Simulation summary

TiTaSTe3 in P3m1 was studied in rVV10, where its volume per atom equals 26.0 Å^3/atom.

Within PBEsol, ZnIn4P4Se in R3m (+1.6% biaxial strain in the (0001) plane) is found to have a volume per atom of 25.5 Å^3/atom.

ordered Ga0.8Al0.2P0.4As0.6 in Imm2 (-1.2% biaxial strain in the (010) plane) was studied in PBEsol, where its volume per atom equals 21.3 Å^3/atom.

Within PBEsol, CaMnAsH in P4/nmm (at 5 GPa) is found to have a volume per atom of 13.7 Å^3/atom.

Within r²SCAN, Sr3Hg2P4 in C2/m (+3% biaxial strain in the (010) plane) is found to have a volume per atom of 25.9 Å^3/atom.

Within r²SCAN, Zr2C in P-3m1 is found to have a volume per atom of 17.5 Å^3/atom.

Within PBEsol, stannite Cu2MnGeSe4 is found to have a volume per atom of 21.6 Å^3/atom.

Within r2SCAN+rVV10, ZrTiNi4Te6 in Pm is found to have a volume per atom of 23.3 Å^3/atom.

Within PBEsol, URh2Ge2 in I4/mmm is found to have a volume per atom of 16.9 Å^3/atom.

copper(I) dicyanamide in Pnma (at 4 GPa) was studied in r²SCAN, where its volume per atom equals 11.4 Å^3/atom.

Within r2SCAN+rVV10, Ti2Se3 in R-3m (+1% uniaxial strain along [11-20]) is found to have a volume per atom of 20.6 Å^3/atom.

HfWO4 in P4/nmm was studied in PET-OMat-S (machine-learned potential), where its volume per atom equals 10.8 Å^3/atom.

C4Br4S3 in P-1 was studied in HSE06+D3(BJ), where its volume per atom equals 22.6 Å^3/atom.

Within PET-OMat-S (machine-learned potential), FeAu5 in Cmmm (remark: not the ground state) is found to have a volume per atom of 17.2 Å^3/atom.

La3Al15Zr5O37 in Cc was studied in MACE-MPA-0 (machine-learned potential), where its volume per atom equals 11.5 Å^3/atom.

Within PET-OMat-S (machine-learned potential), Pd2AgCu2In in P-6m2 (at 4 GPa) is found to have a volume per atom of 15.1 Å^3/atom.

TaW2Cu in Fm-3m was studied in BEEF-vdW, where its volume per atom equals 15.9 Å^3/atom.

Within LDA, Zr3Rh in Pm-3n is found to have a volume per atom of 18.7 Å^3/atom.

Within r²SCAN, InAl7As7P in Cm (at 4 GPa) is found to have a volume per atom of 22.1 Å^3/atom.

SrScS2 in Imma (C2/m order) was studied in PBEsol, where its volume per atom equals 21.3 Å^3/atom.

HfVMo2N4 in P3m1 was studied in optPBE-vdW, where its volume per atom equals 10.3 Å^3/atom.

Within MACE-MPA-0 (machine-learned potential), Ti2Si2O7 in C2/m is found to have a volume per atom of 11.3 Å^3/atom.

Ir2NiCuAl2 in P4mm (-2.4% uniaxial strain along [110]) was studied in r²SCAN, where its volume per atom equals 12.6 Å^3/atom.

Within GAM, In3B2As5 in Imm2 (+3% biaxial strain in the (100) plane) is found to have a volume per atom of 23.9 Å^3/atom.